r2SCAN+rVV10 run on metal-ferroelectric-metal stack of (111)-oriented Pca2_1 Hf0.5Zr0.5O2 and Ir(111) electrodes at zero bias, 6 cation planes thick, ordered alloy, fcc Ir strained to fit the film, abrupt single-domain model, polarization counted from cubic fluorite, with 1 O added for each outermost cation at its top interface, polarized toward the top interface, at the interface that the polarization points toward (remark: not checked against measurements) finished: areal density of O(film)–Ir(electrode) contacts = 15.5 per nm², closest O(film)···Ir(electrode) contact = 1.83 angstrom, average O(film)–Ir(electrode) bond length = 1.96 angstrom, areal density of Hf(film)–Ir(electrode) contacts = 8.8 per nm², closest Hf(film)···Ir(electrode) contact = 3.52 angstrom, average Hf(film)–Ir(electrode) bond length = 3.66 angstrom